{"compound": "RbMgSbBr6 (11-20) surface", "space_group": "P312", "system": "3.5 Å film", "method": "HSE06", "remark": "doubtful: the cell's symmetry or starting geometry may have kept it from a lower structure", "calculated smallest direct gap [eV]": 2.865}
{"compound": "CsScMnBr6", "space_group": "P312", "method": "PBEsol", "calculated band gap [eV]": 2.0}